hydroxylated (0001) surface of wurtzite ZnO with 5.6 bridging OH groups per nm², surface Zn atom (bonded to 3 O, and to O of the adsorbate; 1.3 Å below the adsorbate-free surface's top heavy atom; one of 2 alike) beside the adsorbed product of the step OH* + H2O2 → OOH* + H2O, coverage 0.92 per nm² by r²SCAN ΔSCF on r²SCAN+rVV10 geometries (remark: the slab has an unscreened polarization field; the product may have lower forms) -> final-state (screening) part of the Zn 2p3/2 shift (relative to the substrate's own line) 0.13 eV